DFT results

When HfTeHF in #47 is calculated with revTPSS (remark: doubtful: it includes the strain energy of another functional's geometry), the mixing energy relative to HfTeF2 and HfTeH2 in the P4/mmm structure is -9.537 meV/atom.